Formula, System, Theory, F_restoring on Co at t = 104.24 fs [eV/Å], F_restoring on Co at t = 131.43 fs [eV/Å], F_restoring on Co at t = 169.38 fs [eV/Å]
clean (0001) surface of cobalt, "recoil ejection of Co from the surface, PKA: outermost Co, 9 Co-Co bonds to the surface, recoil energy 7.9 eV at polar angle 25° from the outward normal, random unblocked azimuth, 0.63 nm² cell, 0 K, single MD trajectory", r2SCAN molecular dynamics, 1.25, 0.81, 0.38